rev-vdW-DF2 run on pristine Cu(110), ordered monolayer of the thiol C8H18S (R-SH → RS* + ½ H2, R = octyl), 5.58 molecules per nm², 1 per cell (remark: this kind of calculation missed its lab check; without the metal adatoms that real thiolates bind) finished: monolayer thickness (from the uncoated surface's top atom to the molecules', not counting H) = 11.3 Å